DFT results

Task: estimate the r²SCAN+rVV10 shifted to the HSE06 gap result for Nb₃SeI₃Br₃Cl (#156).
Answer: refractive index at 589 nm (across c) 3.14 and refractive index at 589 nm (along c) 3.27

Task: estimate the r²SCAN result for CoFeN₂ (#160).
Answer: plasma frequency 2.66 eV, rms Fermi velocity 2.32 ×10⁵ m/s, resistivity times mean free path 17.3 ×10⁻¹⁶ Ω m², lowest plasma frequency 2.57 eV, highest plasma frequency 2.83 eV and resistivity times mean free path along best axis 14.9 ×10⁻¹⁶ Ω m²